With r2SCAN+U, we obtain for the tetragonal Al2WO6(110) surface (space group P42/mnm) a surface energy γ of 1.02 J/m^2.